{"compound": "CaV2O6 (calcium metavanadate)", "space_group": "C2/m, No. 12", "system": "biaxially strained by +1.2% in the (001) plane", "method": "PBEsol+DMFT", "max. long-lived d moment (PM state) [μ_B]": 0.018, "largest instantaneous d-electron local moment [μ_B]": 1.464}
{"compound": "ScPd2", "space_group": "Fd-3m, No. 227", "method": "LDA", "volume per atom [Å3/atom]": 16.3}
{"compound": "BaCo6As2", "space_group": "P4/mmm, No. 123", "system": "biaxially strained by +0.8% in the (001) plane", "method": "PBEsol", "remark": "doubtful", "strain energy [meV/atom]": 0.470}
{"compound": "C5H6N4O", "space_group": "P21, No. 4", "method": "r2SCAN+D3(BJ)", "remark": "doubtful", "reciprocal of the direction-averaged inverse hole effective mass [mₑ]": 7.537}
{"compound": "ordered Hf2.5Ti1.5W3", "space_group": "Pm, No. 6", "method": "HSE12s", "D(E) averaged from about 0.4 eV below to about 0.4 eV above E_F [states/eV per atom]": 0.900}
{"compound": "HfZrW2C4", "space_group": "P2/m", "method": "PBEsol", "Debye temperature Θ_D from the average sound velocity [K]": 609.6}
{"compound": "Nb2Ge", "space_group": "I4/mcm, No. 140", "method": "PBEsol", "stiffness matrix element C33 [GPa]": 277.7, "stiffness matrix element C44 [GPa]": 108.0, "VRH Poisson's ratio": 0.287, "longitudinal wave velocity of the polycrystalline aggregate [km/s]": 6.112, "polycrystalline transverse sound velocity [km/s]": 3.342, "Debye temperature Θ_D from the average sound velocity [K]": 434.5}
{"compound": "Np2Te5", "space_group": "P42/nmc, No. 137", "system": "under uniaxial strain of +1.5% in the [110] direction", "method": "PET-OMat-S (machine-learned potential)", "volume per atom [Å3/atom]": 29.7}
{"compound": "C6H14N2", "space_group": "P21/c, No. 14", "system": "biaxially strained by +2.25% in the (001) plane", "method": "HSE06+D3", "longest C–X distance (X = first-shell neighbor) [Å]": 1.105}
{"compound": "TaHg5", "space_group": "P4/mmm, No. 123", "method": "PBEsol", "theoretical density [g/cm3]": 15.47, "average nearest-neighbour interatomic distance [Å]": 2.976, "a [Å]": 2.978, "unit cell dimension c [Å]": 14.33, "average of the 12 shortest interatomic distances from the Hg site [Å]": 3.146}
{"compound": "RbGeCl3", "space_group": "R-3", "method": "PET-OMat-S (machine-learned potential)", "bulk modulus [GPa]": 4}
{"compound": "MoPt3Cu2", "space_group": "P4/mmm, No. 123", "method": "r²SCAN", "a [Å]": 2.768, "unit cell dimension c [Å]": 11.01, "theoretical density [g/cm3]": 15.92, "average nearest-neighbour interatomic distance [Å]": 2.662, "shortest Cu–neighbor distance in the first coordination shell [Å]": 2.620, "longest Cu–X distance (X = first-shell neighbor) [Å]": 2.768}
{"compound": "Hf4SnS8Te2", "space_group": "P3m1, No. 156", "method": "rVV10", "D(E) averaged from about 0.4 eV below to about 0.4 eV above E_F [states/eV per atom]": 0.299}
{"compound": "TaMoReSe6", "space_group": "Cm, No. 8", "method": "HSE06+D3(BJ)", "calculated smallest direct gap [eV]": 1.371}
{"compound": "moganite (silica)", "system": "+4.5% shear deformation between [010] and [001]", "method": "r²SCAN", "average nearest-neighbour interatomic distance [Å]": 1.612, "shortest Si–neighbor distance in the first coordination shell [Å]": 1.610, "longest Si–X distance (X = first-shell neighbor) [Å]": 1.623}
{"compound": "IrCr2SbO8", "space_group": "Cmmm, No. 65", "system": "under uniaxial strain of -1.5% in the [001] direction", "method": "PBEsol", "magnetization M [μB/atom]": 0.33}
{"compound": "ReTe2", "space_group": "P-6m2", "system": "on the lattice of WTe2", "method": "r2SCAN+rVV10", "remark": "doubtful", "largest on-site spin moment [μ_B]": 1.041}
{"compound": "Mg3PdAu5Zn3", "space_group": "Imm2, No. 44", "system": "under uniaxial strain of +1% in the [100] direction", "method": "r²SCAN", "volume per atom [Å3/atom]": 16.2}
{"compound": "ScLu2TaO7", "space_group": "Cmcm, No. 63", "method": "MACE-MPA-0 (machine-learned potential)", "ΔE_f [eV/atom]": -3.52}
{"compound": "W2TiMoS8", "space_group": "P3m1, No. 156", "system": "biaxially strained by +1.6% in the (0001) plane", "method": "r2SCAN+rVV10", "calculated band gap [eV]": 0.00}
{"compound": "HgCdSeTe", "space_group": "R3m, No. 160", "method": "PBEsol", "ΔE_f [eV/atom]": -0.29}
{"compound": "RuCuC5N6O", "space_group": "I4mm", "method": "r²SCAN", "largest on-site spin moment [μ_B]": 0.705, "median of the energy distribution of optical transitions [eV]": 7.238}
{"compound": "Zr2W3TiC6", "space_group": "P4mm, No. 99", "system": "biaxially strained by +1% in the (100) plane", "method": "PBEsol", "D(E) averaged from about 0.4 eV below to about 0.4 eV above E_F [states/eV per atom]": 0.374, "strain energy [meV/atom]": 3.478, "mean biaxial stress (tension positive) [GPa]": 5.414}
{"compound": "HfTeSe4", "space_group": "P2/m, No. 10", "method": "HSE06", "calculated band gap [eV]": 1.19}